Si-I, substitutional Ge neighboring an interstitial Cr atom (Ge<sub>Si</sub>–Cr<sub>i</sub>), charge +1, spin 5/2, about C2v symmetry, nucleus: Si with 4 Si at 2.35 to 2.42 Å and 1 Cr at 2.74 Å, 2.74 Å from the atom with the most spin
functional: HSE06
net unpaired spin inside the atomic Voronoi polyhedron: 0.054 electrons
integrated s spin density inside the atomic PAW sphere: -0.001 electrons
integrated p spin density inside the atomic PAW sphere: 0.007 electrons
d-orbital spin population in the atom's PAW sphere: 0.004 electrons